DFT results

Task: estimate the r2SCAN result for Au₂GeO₃ (Cc).
Answer: electron effective mass m* 0.58 mₑ

Q: What does r2SCAN+rVV10+SOC give for C₁₀H₁₀Cl₄N₂Pt (C2/m) (at 3 GPa)?
A: The electron effective mass m* is 2.12 mₑ.

Q: What does LDA give for C₁₂H₈AgN₅O₃ (C2) (at 1 GPa)?
A: The electron effective mass m* is 2.28 mₑ.

Task: estimate the PBEsol result for KLiSn₄Cl₁₀ (I422) (at 3 GPa) (remark: doubtful: the result may have an error that comes from the set-up or the analysis).
Answer: electron effective mass m* 0.45 mₑ